According to r2SCAN, the (101) surface of Ca2Cd5 (Ibam) has a work function of 3.56 eV. According to r2SCAN, the (10-10) surface of Zr2Fe3Si (P63/mmc) has a work function of 3.87 eV. At the r2SCAN level, a Hf2Zn(116) slab (I4/mmm) shows a work function of 3.57 eV. According to r2SCAN, a Pd5CdP(112) slab (P4/mmm) has a work function of 4.80 eV.